a 4-atom Ru cluster on bare IrO2(110), unreacted with the surface; DFT-PBEsol (remark: the same calculation in r2SCAN+rVV10 missed its lab check; the thin slab distorts); energy of the heaped or upright form less the flat-lying form: 1.47 eV
gas-phase reaction B(vinyl)3 → BH(vinyl)2 + C2H2; CCSD(T)//PBE0-D3(BJ) (remark: not checked against measurements); molar enthalpy of reaction, Δ_rH_m, at 298 K: 183.7 kJ/mol
H2O adsorbed on fluorinated wurtzite ZnO(10-10), with 11.9 F per nm², coverage 0.75 per nm², intact; r2SCAN+rVV10 (remark: the surface is metastable, as it has a lower form); surface preparation energy (distortion to the adsorption geometry): 0.51 eV; adsorbate deformation energy: 0.06 eV; interaction energy (E_int) of the distorted fragments, adsorbate and surface: -1.45 eV; E_ads,nl (nonlocal dispersion part of the adsorption energy): -0.12 eV; adsorption ΔZPE: 0.11 eV; highest harmonic wavenumber of the adsorbate: 3809 1/cm
cubic TiN(1 0 0) surface (No. 225), 16.9 Å thick slab, relaxed (1×1) surface cell, cleaved between planes 2.12 Å apart, both surfaces terminated by Ti and N, Ti atom 2.18 Å below the topmost atom; DFT (r2SCAN); out-of-plane displacement Δz from the bulk site (positive outward): -0.02 Å; lateral displacement relative to the bulk-terminated position: 0.00 Å; q_Bader: 1.76 e; closest Ti-N contact: 2.115 Å
EtSH adsorbed on bare β-Mo2N(001), coverage 0.69 per nm², reacted: split into C2H5S (on Mo) and H (on Mo), 1 S-H bond opened; vdW-DF2 (remark: the same calculation in r2SCAN+rVV10 missed its lab check; the surface is metastable, as it has a lower form; other products may be lower); energy change on reactive adsorption of the gas-phase molecule (negative if exothermic): -1.96 eV
cubic Mo (No. 229), self-supporting film (orientation (111), thickness 1.37 nm), thickness of 15 atomic planes; DFT (r2SCAN); N(EF): 0.731 states/(eV atom)
InP, at 300 K within the relaxation time approximation; PBEsol (partly with r2SCAN force constants) + Boltzmann transport (3- and 4-phonon and isotope scattering); phonon mean free path at 10% cumulative thermal conductivity: 53 nm; phonon mean free path at 50% cumulative thermal conductivity: 610 nm; phonon mean free path at 90% cumulative thermal conductivity: 3900 nm
*SiCl₂CH₃ → *CH₃ + *SiCl₂ on the Si-terminated (112) facet of tetragonal-phase WSi₂; r2SCAN+rVV10//rev-vdW-DF2 (remark: not checked against measurements); ΔE of reaction with adsorbates at infinite separation: -0.30 eV